{"compound": "Sr5Ag3", "space_group": "Fmmm", "system": "neutral Ag interstitial, 32-atom cell, Sr-rich", "method": "PBEsol", "formation energy [eV]": 1.1}
{"compound": "TiTa₂Mo₆", "space_group": "P-31m", "system": "chromium at the molybdenum position (CrMo), 1 in 18", "method": "r²SCAN", "energy of substitution [eV]": 0.8}
{"compound": "TiTaMn", "system": "(110) film, about 11 Å thick", "method": "OFR2", "density of states within about 0.2 eV of the Fermi energy [states/eV per atom]": 0.804}
{"compound": "TaNb₃VN₅", "space_group": "Amm2", "system": "neutral niobium vacancy (Vac_Nb) (site 3 of 3), 50-atom cell", "method": "r²SCAN", "density of states within about 0.4 eV of the Fermi energy [states/eV per atom]": 0.190}